{"formula": "adsorbate-free Si(001)-(2×1) strained biaxially by −3.0% in the surface plane", "case": "reaction Te (adatom) + Si (top layer) → Te (top layer) + Si (adatom) (incorporation of an adatom), 2.22 nm² simulation cell", "xc": "HSE06-D3(BJ)//r²SCAN+rVV10", "remark": "not checked against measurements", "incorporation energy (negative if favourable) [eV]": 0.19}